{"compound": "glassy 80SiO₂·8.1Y₂O₃·11.9GeO₂", "method": "r2SCAN+rVV10", "remark": "a learned potential made the glass; this method failed its lab check; its conductivities tend to be low", "Allen-Feldman thermal conductivity at 300 K [W/(m K)]": 0.758, "Dth at 300 K [mm²/s]": 0.420}
{"compound": "glassy Ge₂₂Si₂₅Te₅₃", "method": "r2SCAN+rVV10", "remark": "a learned potential made the glass; this method failed its lab check; its conductivities tend to be low", "Allen-Feldman thermal conductivity at 300 K [W/(m K)]": 0.138, "Dth at 300 K [mm²/s]": 0.114}